film of cubic ZrN(100) on rock-salt NbN(100) | r2SCAN+rVV10 | interfacial work of separation 3.29 J m-2 | minimum interfacial distance 2.19 Å | contact potential Vc -1.20 eV
In₀.₆₈₇₅Ga₀.₃₁₂₅As/In₀.₂₅Al₀.₇₅As₀.₅Sb₀.₅ on a (001) In₀.₇₅Al₀.₂₅As substrate | HSE06 + spin-orbit coupling | band offset CBM(In₀.₂₅Al₀.₇₅As₀.₅Sb₀.₅) − CBM(In₀.₆₈₇₅Ga₀.₃₁₂₅As) 1.18 eV | band offset VBM(In₀.₆₈₇₅Ga₀.₃₁₂₅As) − VBM(In₀.₂₅Al₀.₇₅As₀.₅Sb₀.₅) -0.0421 eV | computed band gap Eg of In₀.₆₈₇₅Ga₀.₃₁₂₅As 0.405 eV | computed band gap Eg of In₀.₂₅Al₀.₇₅As₀.₅Sb₀.₅ 1.54 eV
film of cubic TiW(100) [bcc (100)] on B1 MgO(100) | r2SCAN+rVV10 (remark: this method failed a lab check: work of separation) | interfacial work of separation 1.03 J m-2
film of rhombohedral YOF(0001) on trigonal Pr₂O₃(0001) | r2SCAN+rVV10 | interfacial work of separation 1.64 J m-2 | minimum interfacial distance 2.36 Å | interface dipole (ID) 1.16 eV
film of bct In(101) on orthorhombic SrSnO₃(001) | r2SCAN+rVV10 (remark: this method failed a lab check: work of separation) | interfacial work of separation 1.05 J m-2
film of cubic Fe(110) on tetragonal MgF₂(101), coincidence cell 2 | r2SCAN+rVV10 (remark: this method failed a lab check: work of separation) | interfacial work of separation 0.778 J m-2
TaW2B6 (space group R-3m), (01-15) surface | DFT-r2SCAN | vacuum work function 4.43 eV
monoclinic Ba₃As₁₄(011)/tetragonal SrAu₂O₄(112) | r2SCAN+rVV10 with HSE06 band edges | band offset VBM(Ba₃As₁₄) − VBM(SrAu₂O₄) 1.26 eV | band offset CBM(Ba₃As₁₄) − CBM(SrAu₂O₄) -0.106 eV
YZr8Al3 (space group P4/mmm) | DFT-r2SCAN | E_form -0.26 eV/atom
film of tetragonal Bi₂O₂Se(101) on tetragonal Bi₂O₂Te(101) | r2SCAN+rVV10 | interfacial work of separation 1.28 J m-2 | minimum interfacial distance 2.29 Å | interface dipole (ID) -0.0766 eV
cubic TiIr₃(100)/cubic CaS(100) | r2SCAN+rVV10 with HSE06 band edges (remark: this method failed a lab check: a barrier's change between two metals on one substrate) | n-type barrier height 0.544 eV | p-type barrier height 2.85 eV
film of hexagonal GaN(101̄0) on 2H delafossite AgAlO₂(112̄0) | r2SCAN+rVV10 | interfacial work of separation 2.23 J m-2 | minimum interfacial distance 1.88 Å | interface dipole (ID) 0.895 eV
film of tetragonal TiAl₃(001) on orthorhombic HfTe₅(010) | r2SCAN+rVV10 | interfacial work of separation 1.24 J m-2 | minimum interfacial distance 2.54 Å | contact potential Vc -0.195 eV
LaAl12O19 (space group P63/mmc) | DFT-r2SCAN | volume per atom 9.3 Å3/atom
tetragonal InGaSb₂(100) [zincblende (110)]/cubic CdTe(110) | r2SCAN+rVV10 with HSE06 band edges | band offset VBM(InGaSb₂) − VBM(CdTe) 0.761 eV | band offset CBM(InGaSb₂) − CBM(CdTe) -0.418 eV
Nb₂C(011̄1) (anti-CdI2 type)/Sr(111) interface | r2SCAN+rVV10 | interfacial work of separation 1.79 J m-2 | Wad (capped at 2γ_metal) 0.859 J m-2 | contact angle θ 0 deg | interfacial separation 2.71 Å